Simulation summary

Li atom occupying an Ta site in amorphous Ni50Ta50, mean over sites; RPBE on r2SCAN geometries (remark: not checked against measurements; a learned potential made the glass; only 2 sites gave a value); ΔE_sub, reference: bulk Li, bulk Ta 0.56 eV
silicon monovacancy near the interface of SiO2 with the (111) face of silicon, 4.9 Å into the Si from interface 1, at a site bonded to 4 Si; hybrid DFT (HSE06) (remark: one site in one model); total spin magnetic moment (q = -1) 1 μ_B; shortest Si···Si separation across the vacancy, charge state -1 2.66 Å; maximum Hirshfeld spin moment on a single atom (Si), charge state -1 0.24 μ_B
N-Si2 dangling bond near the polar GaN/Si3N4 interfaces, 3.3 Å into the amorphous Si3N4 from interface 1, the Ga face, (0001), of GaN against Si3N4, total charge 0, reaction: N• + H2 → N-H + H; HISS + transition-state theory with a kT/h prefactor (remark: one path at one site in one model; not checked against measurements); log10 of the zero-point-energy-corrected forward reaction frequency in Hz (s⁻¹) at 125 °C 9.7; log10 of the zero-point-energy-corrected forward reaction frequency in Hz (s⁻¹) at 400 °C 11.2; log10(k_rev/s⁻¹) with zero-point energy correction at 125 °C 1.7; log10(k_rev/s⁻¹) with zero-point energy correction at 400 °C 6.5
rhombohedral aluminium trifluoride, carbon atom occupying an aluminum lattice site (C(Al)), in the growth that favours it most, with chemical potentials relative to the elements of 0 eV for C and -7.98 eV for Al; r2SCAN with HSE06 band edges (remark: an unsure finite-size correction; not checked against measurements); E_form at the VBM (q = -4) 39.95 eV; E_form at the VBM (q = -5) 50.66 eV